Computed values

Compound  Symmetry  Case  Theory  Square root of the one-axis MSD of beryllium atoms at 298 K calculated with the r²SCAN functional [Å]
PdPtBe4  F222  element: Be  r2SCAN, harmonic  0.089